Computed values

Task: estimate the HSE06 result for substitutional bismuth on the aluminum site in monoclinic ordered Ga0.125Al0.875N (space group Cm) (chemically ordered alloy, 4b site, 4 N neighbors, mean bond length 1.89 Å).
Answer: nearest-neighbour Bi–N distance, charge state -1 2.24 angstrom, displacement of Bi from the lattice site in charge state -1 0.29 angstrom, nearest-neighbour Bi–N distance, charge state -2 2.28 angstrom and displacement of Bi from the lattice site in charge state -2 0.39 angstrom